Computed values

Ni2 Sc5 (C2/c) / r2SCAN meta-GGA / calculated band gap: 0.00 eV